First-principles data

HSE06+SOC predicts that In0.1875Ga0.8125N/Al0.0625Ga0.9375N on GaN(10−10) (remark: this method failed a lab check: barrier for holes) has a hole barrier from the first layer into the second of 0.284 eV.